Calculated properties

amorphous oxide with a metal composition of In:Ga:Zn = 5:1:3, O atom (bonded to 4 In at 2.14 to 2.26 Å), quenched sample no. 2, free of defects | r2SCAN meta-GGA (remark: such values missed their lab check; a learned potential made the glass) | ¹⁷O C_Q: -2.63 MHz | electric field gradient asymmetry parameter: 0.39
amorphous InGaZnO4 quenched at 270 K/ps, O atom (bonded to 3 In and 1 Ga; 2.69 Å from the defect) at interstitial H (charge -1; as H on metal; nearest metals Ga at 1.7 Å, Zn at 1.8 Å, Zn at 2.6 Å, In at 3.0 Å and Ga at 3.1 Å) | HSE06 on r²SCAN geometries (remark: such values missed their lab check; a learned potential made the glass; usually not the lowest form at this charge) | ¹⁷O C_Q: 2.95 MHz
amorphous oxide with a metal composition of In:Ga:Zn = 3:1:2, O atom (bonded to 3 In and 1 Zn; 3.40 Å from the defect) at an O vacancy holding one H (charge +1; as H on metal; the missing O was bonded to 3 In; nearest metals In at 2.0 Å, In at 2.0 Å, In at 2.2 Å, Ga at 3.5 Å and Zn at 3.7 Å) | HSE06 on r²SCAN geometries (remark: such values missed their lab check; a learned potential made the glass) | ¹⁷O C_Q: 1.30 MHz
non-crystalline Ga2O3, O atom (bonded to 3 Ga; 3.43 Å from the defect) at interstitial H (charge +1; as a hydroxyl; nearest metals Ga at 2.3 Å, Ga at 2.4 Å, Ga at 2.4 Å, Ga at 2.8 Å and Ga at 3.0 Å) | HSE06 on r²SCAN geometries (remark: such values missed their lab check; a learned potential made the glass) | ¹⁷O C_Q: 4.57 MHz
amorphous In-Ga-Zn oxide (In:Ga:Zn = 10:1:1), O atom (bonded to 4 In at 2.10 to 2.27 Å), defect-free, quenched sample 2 | r2SCAN meta-GGA (remark: such values missed their lab check; a learned potential made the glass) | ¹⁷O C_Q: -2.40 MHz | electric field gradient asymmetry parameter: 0.15
amorphous oxide with a metal composition of In:Ga:Zn = 3:1:1, O atom (neighbours Ga at 1.84 Å (which has 3 O), Ga at 2.02 Å (5 O), In at 2.05 Å (5 O); 2.91 Å from the defect) at an O vacancy holding one H (charge -1; as H on metal; the missing O was bonded to 2 In and 1 Ga; nearest metals Ga at 1.9 Å, In at 2.2 Å, In at 2.5 Å, In at 3.5 Å and In at 3.7 Å) | LAK on r²SCAN geometries (remark: such values missed their lab check; a learned potential made the glass; it may ionize in a larger cell; metals trap two of the electrons, and in HSE06 such forms are almost never as stable as charge +1) | ¹⁷O C_Q: 4.52 MHz | electric field gradient asymmetry parameter: 0.33
amorphous oxide with a metal composition of In:Ga:Zn = 1:3:6, O atom (bonded to 1 Ga and 3 Zn; 3.91 Å from the defect) at interstitial H (charge -1; as a hydroxyl; nearest metals Ga at 2.3 Å, Zn at 2.4 Å, Zn at 2.7 Å, Zn at 2.8 Å and In at 3.0 Å) | r2SCAN meta-GGA (remark: such values missed their lab check; a learned potential made the glass; metals trap two of the electrons, and in HSE06 such forms are almost never as stable as charge +1) | ¹⁷O C_Q: 3.24 MHz | electric field gradient asymmetry parameter: 0.78
amorphous oxide with a metal composition of In:Ga:Zn = 2:1:1, O atom (bonded to 1 In, 1 Ga and 1 Zn; 3.78 Å from the defect) at interstitial H (charge +1; as a hydroxyl; nearest metals In at 2.4 Å, In at 2.5 Å, Ga at 2.6 Å, In at 2.8 Å and In at 3.0 Å) | r2SCAN meta-GGA (remark: such values missed their lab check; a learned potential made the glass) | ¹⁷O C_Q: 5.28 MHz | electric field gradient asymmetry parameter: 0.16
gallium zinc oxide (amorphous, 1 Ga per 1 Zn), O atom (bonded to 2 Ga and 1 Zn; 2.62 Å from the defect) at an O vacancy holding one H (charge -1; as H on metal; the missing O was bonded to 2 Ga and 2 Zn; nearest metals Zn at 1.9 Å, Ga at 2.1 Å, Ga at 2.1 Å, Zn at 2.2 Å and Zn at 3.2 Å) | HSE06 on r²SCAN geometries (remark: such values missed their lab check; a learned potential made the glass; metals trap two of the electrons, and in HSE06 such forms are almost never as stable as charge +1) | ¹⁷O C_Q: 6.09 MHz
amorphous oxide with a metal composition of In:Ga:Zn = 4:2:3, O atom (bonded to 1 In, 1 Ga and 2 Zn; 2.77 Å from the defect) at an O vacancy holding one H (charge +1; as H on metal; the missing O was bonded to 1 In, 1 Ga and 2 Zn; nearest metals Zn at 1.9 Å, Zn at 2.0 Å, Ga at 2.9 Å, Ga at 3.0 Å and In at 3.7 Å) | LAK on r²SCAN geometries (remark: such values missed their lab check; a learned potential made the glass; includes a lasting rearrangement of the glass) | ¹⁷O C_Q: 2.98 MHz
amorphous oxide with a metal composition of In:Ga:Zn = 2:3:1, O atom (bonded to 2 Ga and 1 Zn; 2.57 Å from the defect) at an O vacancy holding one H (charge -1; as H on metal; the missing O was bonded to 1 In, 2 Ga and 1 Zn; nearest metals Zn at 1.5 Å, Ga at 1.8 Å, Ga at 2.1 Å, Zn at 2.6 Å and In at 3.6 Å) | LAK on r²SCAN geometries (remark: such values missed their lab check; a learned potential made the glass; metals trap two of the electrons, and in HSE06 such forms are almost never as stable as charge +1; the sign means little, as η is near 1) | ¹⁷O C_Q: 2.99 MHz
amorphous oxide with a metal composition of In:Ga:Zn = 2:1:3, O atom (bonded to 1 Ga and 3 Zn; to 2 Ga and 2 Zn without the defect; 2.61 Å from the defect) at an O vacancy (charge 0; the missing O was bonded to 1 In, 1 Ga and 2 Zn; nearest metals Ga at 1.7 Å, In at 1.9 Å, Zn at 2.0 Å, Zn at 2.6 Å and Ga at 2.8 Å) | HSE06 on r²SCAN geometries (remark: such values missed their lab check; a learned potential made the glass; it may ionize in a larger cell) | ¹⁷O C_Q: -1.82 MHz
amorphous In2O3, O atom (bonded to 4 In; 3.01 Å from the defect) at an O vacancy holding two H (charge +2; as one H on metal and a hydroxyl; the missing O was bonded to 4 In; nearest metals In at 2.0 Å, In at 2.1 Å, In at 2.7 Å, In at 2.8 Å and In at 3.8 Å) | LAK on r²SCAN geometries (remark: such values missed their lab check; a learned potential made the glass) | ¹⁷O C_Q: 1.86 MHz
amorphous oxide with a metal composition of In:Ga:Zn = 2:1:2, O atom (bonded to 2 In and 1 Ga; 3.41 Å from the defect) at an O vacancy (charge +2; the missing O was bonded to 2 In and 1 Zn; nearest metals In at 2.3 Å, In at 2.4 Å, Zn at 2.8 Å, In at 2.8 Å and In at 3.1 Å) | r2SCAN meta-GGA (remark: such values missed their lab check; a learned potential made the glass) | ¹⁷O C_Q: 4.40 MHz | electric field gradient asymmetry parameter: 0.81
amorphous oxide with a metal composition of In:Ga:Zn = 1:1:4, O atom (bonded to 4 Zn; 3.86 Å from the defect) at interstitial H (charge -1; as a hydroxyl; nearest metals Zn at 2.2 Å, Zn at 2.7 Å, In at 2.7 Å, Zn at 2.7 Å and Zn at 2.8 Å) | r2SCAN meta-GGA (remark: such values missed their lab check; a learned potential made the glass; it may ionize in a larger cell; metals trap two of the electrons, and in HSE06 such forms are almost never as stable as charge +1) | ¹⁷O C_Q: -1.57 MHz | electric field gradient asymmetry parameter: 0.16
amorphous oxide with a metal composition of In:Ga:Zn = 5:1:6, O atom (bonded to 2 In, 1 Ga and 1 Zn at 1.90 to 2.46 Å), quenched sample no. 4, free of defects | HSE06 on r²SCAN geometries (remark: such values missed their lab check; a learned potential made the glass) | ¹⁷O C_Q: -2.75 MHz
amorphous oxide with a metal composition of In:Ga:Zn = 1:1:2, O atom (bonded to 1 In, 1 Ga and 2 Zn at 1.88 to 2.33 Å), quenched sample no. 4, free of defects | HSE06 on r²SCAN geometries (remark: such values missed their lab check; a learned potential made the glass) | ¹⁷O C_Q: -3.10 MHz
indium gallium oxide (amorphous, 1 In per 1 Ga), O atom (bonded to 3 In; 3.29 Å from the defect) at an O vacancy (charge 0; the missing O was bonded to 2 In and 1 Ga; nearest metals Ga at 1.7 Å, In at 1.9 Å, In at 2.0 Å, Ga at 3.7 Å and In at 3.7 Å) | r2SCAN meta-GGA (remark: such values missed their lab check; a learned potential made the glass; the structure isn't a minimum in HSE06) | ¹⁷O C_Q: 5.79 MHz | electric field gradient asymmetry parameter: 0.55
indium zinc oxide (amorphous, 2 In per 1 Zn), O atom (bonded to 2 In and 2 Zn at 1.99 to 2.23 Å), quenched sample no. 2, free of defects | r2SCAN meta-GGA (remark: such values missed their lab check; a learned potential made the glass) | ¹⁷O C_Q: 2.03 MHz | electric field gradient asymmetry parameter: 0.41
amorphous oxide with a metal composition of In:Ga:Zn = 4:1:1, O atom (bonded to 2 In and 1 Ga; to 2 In, 1 Ga and 1 Zn without the defect; 3.39 Å from the defect) at an O vacancy holding one H (charge +1; as H on metal; the missing O was bonded to 3 In and 1 Ga; nearest metals In at 2.2 Å, In at 2.3 Å, Zn at 2.8 Å, In at 2.8 Å and Ga at 3.3 Å) | LAK on r²SCAN geometries (remark: such values missed their lab check; a learned potential made the glass) | ¹⁷O C_Q: 3.74 MHz
indium gallium oxide (amorphous, 3 In per 1 Ga), O atom (of a hydroxyl; neighbours In at 2.14 Å (which has 6 O), In at 2.31 Å (6 O); H at 0.968 Å; 0.97 Å from the defect) at interstitial H (charge -1; as a hydroxyl; nearest metals In at 2.6 Å, Ga at 2.8 Å, Ga at 2.8 Å, In at 2.9 Å and Ga at 3.0 Å) | LAK on r²SCAN geometries (remark: such values missed their lab check; a learned potential made the glass; it may ionize in a larger cell; metals trap two of the electrons, and in HSE06 such forms are almost never as stable as charge +1) | ¹⁷O C_Q: -7.72 MHz | electric field gradient asymmetry parameter: 0.29
amorphous oxide with a metal composition of In:Ga:Zn = 1:3:2, O atom (bonded to 2 Ga and 1 Zn; 3.45 Å from the defect) at an O vacancy (charge +2; the missing O was bonded to 3 Ga; nearest metals Ga at 2.3 Å, Ga at 2.6 Å, Ga at 2.8 Å, Ga at 2.8 Å and Zn at 2.9 Å) | HSE06 on r²SCAN geometries (remark: such values missed their lab check; a learned potential made the glass) | ¹⁷O C_Q: 4.74 MHz
indium zinc oxide (amorphous, 1 In per 5 Zn), O atom (bonded to 1 In and 3 Zn; 3.03 Å from the defect) at interstitial H (charge -1; as a hydroxyl; nearest metals In at 2.3 Å, Zn at 2.4 Å, Zn at 2.5 Å, Zn at 2.5 Å and Zn at 2.6 Å) | HSE06 on r²SCAN geometries (remark: such values missed their lab check; a learned potential made the glass; metals trap two of the electrons, and in HSE06 such forms are almost never as stable as charge +1) | ¹⁷O C_Q: -1.46 MHz
indium zinc oxide (amorphous, 1 In per 3 Zn), O atom (bonded to 1 In and 2 Zn; 3.53 Å from the defect) at interstitial H (charge -1; as H on metal; nearest metals In at 2.0 Å, In at 2.1 Å, Zn at 2.4 Å, Zn at 2.6 Å and Zn at 2.7 Å) | HSE06 on r²SCAN geometries (remark: such values missed their lab check; a learned potential made the glass; usually not the lowest form at this charge) | ¹⁷O C_Q: 3.97 MHz